{"formula": "PbCd₃TeSSe₂", "sg": "Cm, No. 8", "case": "in the unit cell of PbZn₃TeSSe₂", "xc": "PBEsol", "remark": "doubtful: a control may not isolate what it is meant to, or may not be quite as described", "calculated lowest direct bandgap [eV]": 1.633}
{"formula": "La2S3", "sg": "R-3", "xc": "HSE06", "calculated lowest direct bandgap [eV]": 3.580, "expt.": "La2S3 (γ, Th3P4-defect structure, I-43d): optical gap 2.8 eV"}